- Si: silicon with 1 C and 2 Si added, structure b6f20c: PBEsol energy from the start 0.99 eV